Calculated properties

Crystal	Space group	Case	Functional	Remark	Result
adsorbed XeF<sub>2</sub> on amorphous SiO<sub>2</sub> at an OH coverage of 4.1 groups per nm²	-	coverage 0.69 per nm², reacted: split into XeF (on O) and F (on Si), 1 Xe-F bond opened	rev-vdW-DF2//r2SCAN+rVV10	the same calculation in r2SCAN+rVV10 missed its lab check; one small patch, and a learned potential made the glass; the surface is metastable, as it has a lower form; other products may be lower	reactive adsorption energy relative to the gas-phase molecule (negative = exothermic) -1.00 eV
amorphous InGaZnO4 (cooled at 270 K/ps)	-	O atom (bonded to 1 In, 2 Ga and 1 Zn; 3.12 Å from the defect) at an O vacancy holding one H (charge -1; as H on metal; the missing O was bonded to 1 In, 1 Ga and 1 Zn; nearest metals Zn at 1.5 Å, Ga at 2.0 Å, In at 2.8 Å, In at 3.2 Å and Ga at 3.3 Å)	r2SCAN	such values missed their lab check; a learned potential made the glass; it may ionize in a larger cell; metals trap two of the electrons, and in HSE06 such forms are almost never as stable as charge +1; the sign means little, as η is near 1	¹⁷O quadrupolar coupling constant C_Q 2.13 MHz; quadrupolar asymmetry 0.91
AlMe3 adsorbed on Si(111), with one F on each top Si atom	-	coverage 0.87 per nm², intact	RPBE-D3//r2SCAN+rVV10	not checked against measurements; an idealized termination; counts from the monomer, though the vapour can be largely dimers	binding energy to the surface (negative if bound) -0.29 eV
ruthenium metal	P6<sub>3</sub>/mmc, no. 194	free-standing (0001) slab, 1.49 nm thick,, 7-layer slab at 300 K, current in the [1-100] direction	PBEsol on rescaled r2SCAN geometries	not checked against measurements	Sharvin conductance per unit width with E<sub>F</sub> shifted by -0.2 eV 29.3 G₀/nm; Sharvin conductance per unit width with E<sub>F</sub> shifted by -0.1 eV 31.2 G₀/nm; Sharvin conductance per unit width with E<sub>F</sub> shifted by +0.1 eV 29.3 G₀/nm; Sharvin conductance per unit width with E<sub>F</sub> shifted by +0.2 eV 29.3 G₀/nm
amorphous Si3N4 with 4.3 NH2 and 4.3 NH per nm²	-	reaction RuCpEt(CO)2 → RuC9H10O2* (in which the surface's Si-N bond parts; RuCpEt(CO)2 = dicarbonyl(cyclopentadienyl)(ethyl)ruthenium) at a full inhibitor layer of acetic acid (bound by AcOH + NH2* → C2H3O2* + NH3; 4.3 per nm²), 1.16 nm² cell, gas at 10 Pa	transition-state theory on ωB97M-V//r2SCAN+rVV10	not checked against measurements; its edge-sharing tetrahedra may be unusually reactive; one patch of a glass that a learned potential made; the product can fall back, so it assumes a further step that takes 1 s; the slab has a lower form; with estimated vibrations	log10 of the net rate per site in s⁻¹ at 150 °C, for this reaction in the absence of competing ones -15.2; log10 of the net rate per site in s⁻¹ at 250 °C, for this reaction in the absence of competing ones -13.1; log10 of the net rate per site in s⁻¹ at 350 °C, for this reaction in the absence of competing ones -12.8
the gas-phase ligand exchange ScBr3 + Al(CH3)2Cl → ScBr2Cl + Al(CH3)2Br	-	-	collision-limit rate theory on CCSD(T)//ωB97X-D3(BJ)	not checked against measurements; no saddle was found, and the real rate may be far lower; the pair may be trapped as a complex	log10 k<sub>∞</sub> at 100 °C (upper limit, k<sub>∞</sub> in cm³ molecule⁻¹ s⁻¹) -9.8; log10 k<sub>∞</sub> at 200 °C (upper limit, k<sub>∞</sub> in cm³ molecule⁻¹ s⁻¹) -9.7; log10 k<sub>∞</sub> at 300 °C (upper limit, k<sub>∞</sub> in cm³ molecule⁻¹ s⁻¹) -9.7; log10 k<sub>∞</sub> at 400 °C (upper limit, k<sub>∞</sub> in cm³ molecule⁻¹ s⁻¹) -9.6
amorphous HfO<sub>2</sub> surface with an OH density of 6.7 nm⁻²	-	(cyclopentadienyl)tris(dimethylamido)hafnium adsorbed on a full inhibitor layer of butyltrihydroxysilane (bound by Si(nBu)(OH)3 + OH* → SiC4H11O3* + H2O; 4.2 per nm²), 1.19 nm² of surface per supercell	transition-state theory on r2SCAN+rVV10	not checked against measurements; one patch of a glass that a learned potential made; the reference layer relaxed to a lower form; with estimated vibrations	Arrhenius E<sub>a</sub> for molecular desorption at 250 °C 0.68 eV; log10 of the attempt frequency for molecular desorption in s⁻¹ at 250 °C 19.1; log10 of the first-order rate constant for molecular desorption in s⁻¹ at 150 °C 11.0; log10 of the first-order rate constant for molecular desorption in s⁻¹ at 250 °C 12.6
amorphous Al2O3 with 7.2 OH per nm²	-	Si2H6 adsorbed, 1.11 nm² cell, gas at 10 Pa	transition-state theory on ωB97M-V//r2SCAN+rVV10	not checked against measurements; includes a surface proton's move; one patch of a glass that a learned potential made; the slab has a lower form	lg θ<sub>eq</sub> for molecular adsorption at 250 °C, with no reactions considered -5.6
scission of surface-bound Rh(CH<sub>2</sub>CHCH<sub>2</sub>)<sub>3</sub> into surface-bound Rh(CH<sub>2</sub>CHCH<sub>2</sub>)<sub>2</sub> and CH<sub>2</sub>CHCH<sub>2</sub> on Rh(111) predosed with H to 12.7 atoms/nm²	-	slab area 1.57 × 10⁻¹⁴ cm² per cell	r2SCAN+rVV10//rev-vdW-DF2	the same calculation in rev-vdW-DF2 missed its lab check on clean surfaces' barriers; any barrier to entering the layer is left out; DFT didn't follow the whole path; the slab's lower magnetic state isn't used	apparent activation barrier, referenced to the gas-phase reactant -1.23 eV
CO* → C* + O* on CO-precovered Mo(110) (7.1 CO/nm²)	-	slab area 1.12 × 10⁻¹⁴ cm² per cell	RPBE//rev-vdW-DF2	the barrier may be too high, as the path starts above the reactants' lowest state	activation energy (E<sub>a</sub>) relative to the adsorbed reactant state 1.42 eV; transition-state destabilisation relative to the clean surface, both energies referenced to the gas (positive = less stable) 0.83 eV